First-principles data

When TiCuGe(001) (I4/mmm) (13.0 Å slab) is calculated with DFT (LDA), the work function is 3.73 eV.